* a-Zr2Al2O7, reaction Zr-O + HBr → Zr-Br + H-O of one molecule with one Zr-O bond, at one 2.03 Å bond picked for a low transition state, with the attacked Zr bonded to 7 O, and the leaving O to 1 Al and 2 Zr at angles of 104° and 129° to the bond: PBE0-D3(BJ) on r²SCAN+rVV10 geometries (remark: a learned potential made the glass; the molecule falls apart with no barrier; the attacked bond doesn't fully break) calculated Γ-point band gap of the product supercell 5.46 eV
* phosphosilicate glass (P/Si molar ratio 0.125, simulated as Si32P4O74), reaction P-O + HBr → P-Br + H-O of one molecule with one P-O bond, at one 1.58 Å bond picked for a low transition state and for a low product, with the attacked P bonded to 4 O, and the leaving O to 1 P and 1 Si at an angle of 143° to the bond: PBE0-D3(BJ) on r²SCAN+rVV10 geometries (remark: the glass is a bond-switching model; the highest of 2 saddles; a higher saddle may lie on the way) calculated Γ-point band gap of the cell at the transition state 7.34 eV
* a-La2Hf2O7, reaction La-O + HF → La-F + H-O of one molecule with one La-O bond, at one 2.28 Å bond picked for a low product, with the attacked La bonded to 7 O, and the leaving O to 3 La at angles of 91° and 147° to the bond: r²SCAN+rVV10 (remark: a learned potential made the glass; the molecule falls apart with no barrier) calculated Γ-point band gap of the product supercell 4.25 eV
* borophosphosilicate glass (BPSG) with 3 B and 2 P atoms per 14 Si atoms (Si28B6P4O75 cell), reaction Si-O + H2S → Si-SH + H-O of one molecule with one Si-O bond, at one 1.62 Å bond picked as typical, with the attacked Si bonded to 4 O, and the leaving O to 2 Si at an angle of 136° to the bond: PBE0-D3(BJ) on r²SCAN+rVV10 geometries (remark: the glass is a bond-switching model) calculated band gap at Γ of the host cell before the molecule is added 7.73 eV, calculated reactant-state energy gap of the cell at the Gamma point (molecule alongside) 6.45 eV, calculated Γ-point band gap of the cell at the transition state 6.92 eV, calculated Γ-point band gap of the product supercell 6.27 eV
* a-GeO2, reaction Ge-O + NH3 → Ge-NH2 + H-O of one molecule with one Ge-O bond, at one 1.77 Å bond picked for a low transition state, with the attacked Ge bonded to 4 O, and the leaving O to 2 Ge at an angle of 114° to the bond: PBE0-D3(BJ) on r²SCAN+rVV10 geometries (remark: a learned potential made the glass) calculated band gap at Γ of the host cell before the molecule is added 5.71 eV, calculated reactant-state energy gap of the cell at the Gamma point (molecule alongside) 5.08 eV, calculated Γ-point band gap of the cell at the transition state 4.42 eV, calculated Γ-point band gap of the product supercell 4.76 eV
* a-Zn2SiO4, reaction Si-O + H2 → Si-H + H-O of one molecule with one Si-O bond, at one 1.6 Å bond picked for a low transition state, with the attacked Si bonded to 4 O, and the leaving O to 1 Si and 1 Zn at an angle of 109° to the bond: PBE0-D3(BJ) on r²SCAN+rVV10 geometries (remark: a learned potential made the glass) calculated band gap at Γ of the host cell before the molecule is added 4.84 eV, calculated reactant-state energy gap of the cell at the Gamma point (molecule alongside) 4.94 eV
* amorphous sp²-bonded BN, reaction B-N + HCl → B-Cl + H-N of one molecule with one B-N bond, at one 1.47 Å bond picked as typical, with the attacked B bonded to 3 N, and the leaving N to 3 B at angles of 110° and 122° to the bond: PBE0-D3(BJ) on r²SCAN+rVV10 geometries (remark: the glass is a bond-switching model; the molecule splits at another bond first) calculated Γ-point band gap of the product supercell 4.24 eV
* amorphous HfSiO4, reaction Si-O + HBr → Si-Br + H-O of one molecule with one Si-O bond, at one 1.6 Å bond picked for a low transition state and for a low product, with the attacked Si bonded to 4 O, and the leaving O to 2 Si at an angle of 130° to the bond: PBE0-D3(BJ) on r²SCAN+rVV10 geometries (remark: a learned potential made the glass; the highest of 2 saddles; the attacked bond doesn't fully break; a higher saddle may lie on the way) calculated Γ-point band gap of the cell at the transition state 6.59 eV
* Si52N56H16 supercell representing Si-rich amorphous SiN:H with 13 at% H, reaction Si-H + NH3 → Si-NH2 + H2 of one molecule with one Si-H bond, at one 1.49 Å bond picked as typical, with the attacked Si bonded to 1 H, 2 N and 1 Si, and the leaving H to 1 Si: r²SCAN+rVV10 (remark: the glass is a bond-switching model; a higher saddle may lie on the way) calculated Γ-point band gap of the cell at the transition state 2.49 eV
* a-GeSe, reaction Ge-Ge + CH3OH → Ge-OCH3 + H-Ge of one molecule with one Ge-Ge bond, at one 2.47 Å bond picked as typical, with the attacked Ge bonded to 2 Se and 2 Ge, and the leaving Ge to 2 Se and 2 Ge at angles of 91°, 102° and 151° to the bond: r²SCAN+rVV10 (remark: a learned potential made the glass) calculated band gap at Γ of the host cell before the molecule is added 0.94 eV, calculated reactant-state energy gap of the cell at the Gamma point (molecule alongside) 0.90 eV, calculated Γ-point band gap of the cell at the transition state 0.88 eV, calculated Γ-point band gap of the product supercell 0.88 eV
* a-Nb2O5, reaction Nb-O + NH3 → Nb-NH2 + H-O of one molecule with one Nb-O bond, at one 3.39 Å bond picked for a low transition state, with the attacked Nb bonded to 5 O, and the leaving O to 2 Nb at angles of 113° and 134° to the bond: r²SCAN+rVV10 (remark: a learned potential made the glass) calculated band gap at Γ of the host cell before the molecule is added 3.23 eV, calculated reactant-state energy gap of the cell at the Gamma point (molecule alongside) 3.16 eV
* a-MgSiO3, reaction Si-O + H2 → Si-H + H-O of one molecule with one Si-O bond, at one 1.56 Å bond picked for a low transition state, with the attacked Si bonded to 4 O, and the leaving O to 1 Si and 1 Mg at an angle of 144° to the bond: PBE0-D3(BJ) on r²SCAN+rVV10 geometries (remark: a learned potential made the glass) calculated band gap at Γ of the host cell before the molecule is added 6.43 eV, calculated reactant-state energy gap of the cell at the Gamma point (molecule alongside) 6.56 eV
* a-SnO2, reaction Sn-O + CH3OH → Sn-OCH3 + H-O of one molecule with one Sn-O bond, at one 2.13 Å bond picked as typical, with the attacked Sn bonded to 6 O, and the leaving O to 3 Sn at angles of 99° and 105° to the bond: r²SCAN+rVV10 (remark: a learned potential made the glass) calculated band gap at Γ of the host cell before the molecule is added 1.26 eV
* a-GeS2, reaction Ge-S + HBr → Ge-Br + H-S of one molecule with one Ge-S bond, at one 2.21 Å bond picked as typical, with the attacked Ge bonded to 4 S, and the leaving S to 2 Ge at an angle of 98° to the bond: r²SCAN+rVV10 (remark: a learned potential made the glass) calculated band gap at Γ of the host cell before the molecule is added 1.50 eV, calculated reactant-state energy gap of the cell at the Gamma point (molecule alongside) 1.43 eV, calculated Γ-point band gap of the product supercell 1.42 eV
* amorphous ZnSnO3, reaction Sn-O + HF → Sn-F + H-O of one molecule with one Sn-O bond, at one 2 Å bond picked for a low transition state, with the attacked Sn bonded to 5 O, and the leaving O to 2 Sn and 1 Zn at angles of 126° and 132° to the bond: r²SCAN+rVV10 (remark: a learned potential made the glass; the molecule falls apart with no barrier; the attacked bond doesn't fully break) calculated Γ-point band gap of the product supercell 1.25 eV
* a-MgAl2O4, reaction Mg-O + HF → Mg-F + H-O of one molecule with one Mg-O bond, at one 2.01 Å bond picked for a low transition state, with the attacked Mg bonded to 5 O, and the leaving O to 2 Al and 1 Mg at angles of 98° and 151° to the bond: PBE0-D3(BJ) on r²SCAN+rVV10 geometries (remark: a learned potential made the glass) calculated band gap at Γ of the host cell before the molecule is added 6.06 eV, calculated reactant-state energy gap of the cell at the Gamma point (molecule alongside) 6.16 eV
* hydrogenated amorphous silicon carbide (SiC:H) with 42% H (modelled as Si40C44H60), reaction Si-H + HBr → Si-Br + H2 of one molecule with one Si-H bond, at one 1.48 Å bond picked as typical, with the attacked Si bonded to 1 H and 3 C, and the leaving H to 1 Si: PBE0-D3(BJ) on r²SCAN+rVV10 geometries (remark: the glass is a bond-switching model) calculated band gap at Γ of the host cell before the molecule is added 4.57 eV, calculated reactant-state energy gap of the cell at the Gamma point (molecule alongside) 4.48 eV, calculated Γ-point band gap of the cell at the transition state 3.70 eV, calculated Γ-point band gap of the product supercell 4.54 eV
* amorphous SrTiO3, reaction Ti-O + HF → Ti-F + H-O of one molecule with one Ti-O bond, at one 1.84 Å bond picked for a low product, with the attacked Ti bonded to 5 O, and the leaving O to 1 Ti and 4 Sr at angles of 89°, 95°, 105° and 159° to the bond: PBE0-D3(BJ) on r²SCAN+rVV10 geometries (remark: a learned potential made the glass) calculated band gap at Γ of the host cell before the molecule is added 5.65 eV
* a-TiO2, reaction Ti-O + CH3OH → Ti-OCH3 + H-O of one molecule with one Ti-O bond, at one 2.08 Å bond picked for a low transition state, with the attacked Ti bonded to 5 O, and the leaving O to 2 Ti at an angle of 143° to the bond: r²SCAN+rVV10 (remark: a learned potential made the glass) calculated band gap at Γ of the host cell before the molecule is added 3.00 eV, calculated reactant-state energy gap of the cell at the Gamma point (molecule alongside) 2.97 eV
* a-Si2N2O, reaction Si-O + CH3OH → Si-OCH3 + H-O of one molecule with one Si-O bond, at one 1.64 Å bond picked as typical, with the attacked Si bonded to 1 O and 3 N, and the leaving O to 2 Si at an angle of 114° to the bond: PBE0-D3(BJ) on r²SCAN+rVV10 geometries (remark: a learned potential made the glass) calculated band gap at Γ of the host cell before the molecule is added 4.96 eV, calculated reactant-state energy gap of the cell at the Gamma point (molecule alongside) 5.05 eV
* Si30C10O55H30 model of organosilicate glass (SiCOH) with a methyl-to-silicon ratio of 1:3, reaction Si-O + CH3OH → Si-OCH3 + H-O of one molecule with one Si-O bond, at one 1.6 Å bond picked as typical, with the attacked Si bonded to 4 O, and the leaving O to 2 Si at an angle of 147° to the bond: PBE0-D3(BJ) on r²SCAN+rVV10 geometries (remark: the glass is a bond-switching model; leaves out any barrier to the bond's final parting) calculated Γ-point band gap of the cell at the transition state 7.79 eV